Computed values

* aqueous cleavage of the Si-F bond of SiF3-F by HO2⁻ (keeping its O-O bond), 3 additional explicit water molecules, 1 M etchant, associative mechanism: ωB97M-V/C-PCM//B3LYP-D4 (remark: this method missed its lab check) Gibbs energy of the fourth transition state relative to the separated reactants (Si-F breaks and 3 H transfers, 25 °C) -37.9 kJ/mol, ΔG(separated reactants → product complex) at 25 °C -66.7 kJ/mol
* Si-N hydrolysis in Si(NHSiH3)2F-NHSiH3 (SiN cluster model, aqueous, ethylenediamine-assisted), 3 additional explicit water molecules, 1 M etchant, associative mechanism: PBE0-D3(BJ)/SMD//B3LYP-D4 (remark: this method missed its lab check) Gibbs free energy of TS4 (Si–N cleavage and H transfer) relative to the separated reactants at 25 °C 16.4 kJ/mol, ΔG(separated reactants → product complex) at 25 °C -19.9 kJ/mol
* aqueous cleavage of the Si-O bond of Si(OH)F2-OSiH3 (a cluster model of SiO2) by water (helped by acetic acid), 3 additional explicit water molecules, 1 M etchant, associative mechanism: PBE0-D3(BJ)/SMD//B3LYP-D4 (remark: this method missed its lab check; in ωB97M-V/SMD it lies below a neighboring minimum, so is no barrier from that side) relative Gibbs energy of TS4 (Si-O bond breaking, 25 °C, separated reactants set to zero) 40.2 kJ/mol
* the aqueous cleavage of the Si-O bond of SiF3-OSi(OH)3 (a cluster model of SiO2) by water, 3 further explicit waters, in pure water, associative path: ωB97M-V/SMD//B3LYP-D4 (remark: this method missed its lab check) relative Gibbs energy of TS4 (Si-O bond breaking, 25 °C, separated reactants set to zero) 24.8 kJ/mol, ΔG(separated reactants → product complex) at 25 °C 11.4 kJ/mol